| crystal | symmetry | theory | ΔHf [eV/atom] |
|---|---|---|---|
| NaBaI3 | Pnma, no. 62 | r²SCAN | -1.84 |
| BaHg2O2 | Cmcm | r2SCAN+rVV10 | -1.38 |
| WMoTe3Se | Pm, no. 6 | HSE | -0.34 |
| MgZn2P2 | P-3m1, no. 164 | r²SCAN | -0.49 |
| Cd2ScSbO6 | R-3, no. 148 | HSE | -1.90 |
| LuIr2Ge2 | I4/mmm, no. 139 | r²SCAN | -0.75 |
| SrAlGe | P-6m2 | r²SCAN | -0.56 |
| KAs8 | P-3m1, no. 164 | r²SCAN | -0.06 |
| Mg6HfAlB4 | P-6m2, no. 187 | r²SCAN | -0.27 |
| NbPtSn | P6_3mc, no. 186 | r²SCAN | -0.38 |
| Mn2AuHg | Fm-3m, no. 225 | r²SCAN | -0.15 |
| LuAlF6 | P42/n | r²SCAN | -4.10 |